DFT results

## rhombohedral SnZnNi3FeTi2 in R3m, rhombohedral
r2SCAN meta-GGA results
highest magnetic moment on any atom: 2.02 Bohr magnetons
magnetic polarization J: 0.00 T
absolute spin polarisation at the Fermi level: 0.00 %
energy change from FM to the most stable non-FM ordering: -33 meV per magnetic atom

## CaLa3Mn2TiNbO12 in P21
r2SCAN+U results
highest magnetic moment on any atom: 4.18 Bohr magnetons
magnetic polarization J: 0.00 T
energy change from FM to the most stable non-FM ordering: -5 meV per magnetic atom

## tetragonal AlV2 in I4/mmm, tetragonal
r2SCAN meta-GGA results
remark: the magnetic order is undecided
highest magnetic moment on any atom: 0.68 Bohr magnetons
magnetic polarization J: 0.00 T
absolute spin polarisation at the Fermi level: 0.00 %
energy change from FM to the most stable non-FM ordering: -2.4 meV per magnetic atom

## tetragonal BiTi2CsTe in I4mm, tetragonal
r2SCAN meta-GGA results
highest magnetic moment on any atom: 1.51 Bohr magnetons
magnetic polarization J: 0.00 T
absolute spin polarisation at the Fermi level: 0.00 %
energy change from FM to the most stable non-FM ordering: -9 meV per magnetic atom

## lithiated spinel VLiO2
r2SCAN meta-GGA results
remark: the magnetic order is undecided
highest magnetic moment on any atom: 1.40 Bohr magnetons
magnetic polarization J: 0.00 T

## orthorhombic MnNb2B4 in Immm, orthorhombic
r2SCAN meta-GGA results
remark: the magnetic order is undecided
highest magnetic moment on any atom: 3.14 Bohr magnetons
magnetic polarization J: 0.00 T
absolute spin polarisation at the Fermi level: 0.00 %
energy change from FM to the most stable non-FM ordering: 0.0 meV per magnetic atom

## monoclinic WRuCu2O6 in P2/c, monoclinic
r2SCAN meta-GGA results
remark: the magnetic order is undecided
highest magnetic moment on any atom: 1.17 Bohr magnetons
magnetic polarization J: 0.18 T
absolute spin polarisation at the Fermi level: 99 %
energy change from FM to the most stable non-FM ordering: 0.0 meV per magnetic atom

## Ni2Sc2O5 in P21/c
r2SCAN+U results
highest magnetic moment on any atom: 1.69 Bohr magnetons
magnetic polarization J: 0.00 T
energy change from FM to the most stable non-FM ordering: -44 meV per magnetic atom